Simulation summary

Crystal; Symmetry; Case; Method; Remark; Segregation energy per Sc atom from the bulk to the relaxed fracture surface (negative for an embrittler) [eV]; Relative change in relaxed work of separation with respect to the pure crystal [%]; Energy per unit cross-sectional area to cleave into two relaxed surfaces [J m⁻²]
TiN; Fm-3m; (100) cleavage through a layer of substitutional Sc on Ti sites, 2.79 Sc per nm² or 1 per 4 primitive cells of the plane, neutral cell, cut between atomic planes 2.12 Å apart, with Ti and N outermost on both sides; r²SCAN; not checked against measurements; -0.37; -5.6; 2.79